hydroxyl-covered (-111) face of monoclinic-phase HfO2 with 2.3 singly coordinated and 2.3 bridging OH species per nm², reaction Hf(NEtMe)4 → Hf(NEtMe)3* + NEtMe* (with further changes of bonds; Hf(NEtMe)4 = tetrakis(ethylmethylamido)hafnium), supercell area of 1.31 nm² | r2SCAN+rVV10 (remark: crowded by its periodic images) | d_TS(Hf–O) of the bond formed in the reaction 2.15 Å | d_TS(N–Hf) of the bond formed in the reaction 2.25 Å | d_TS(Hf–N) of the bond cleaved in the reaction 3.18 Å | lower bound on ν_imag of the transition state 38 1/cm